When dissolved Ga in Nb4N3 [I4/mmm] (rich limits set by the pure elements or spontaneous vacancies, ignoring other compounds) is calculated with PBEsol on r2SCAN geometries (remark: the same calculation in r2SCAN missed its lab check), the activation energy for Nb-vacancy-mediated diffusion at equilibrium under Nb-rich conditions, referenced to the most stable site is 5.41 eV and the Q (V_Nb mechanism, equilibrium, N-rich, from the most stable site) is 3.37 eV.

When Na impurity in niobium monocarbide [Fm3̄m] (element-rich limits at μ_i = μ_i(pure element) or where a vacancy formation energy reaches zero, other compounds neglected) is calculated with r2SCAN (remark: this method missed its lab check; this route is in doubt), the activation energy for Nb-vacancy-mediated diffusion at equilibrium under Nb-rich conditions, referenced to the most stable site is 7.81 eV and the Q (V_Nb mechanism, equilibrium, C-rich, from the most stable site) is 7.75 eV.

We ran r2SCAN on dissolved Ga in Nb2N [P-31m] (rich limits set by the pure elements or spontaneous vacancies, ignoring other compounds) (remark: this method missed its lab check) and found that its activation energy for Nb-vacancy-mediated diffusion at equilibrium under Nb-rich conditions, referenced to the most stable site is 5.66 eV and its Q (V_Nb mechanism, equilibrium, N-rich, from the most stable site) is 4.08 eV.

When Os impurity in niobium nitride [P6̄m2] (element-rich limits at μ_i = μ_i(pure element) or where a vacancy formation energy reaches zero, other compounds neglected) is calculated with RPBE on r2SCAN geometries (remark: the same calculation in r2SCAN missed its lab check), the activation energy for Nb-vacancy-mediated diffusion at equilibrium under Nb-rich conditions, referenced to the most stable site is 5.16 eV and the Q (V_Nb mechanism, equilibrium, N-rich, from the most stable site) is 3.25 eV.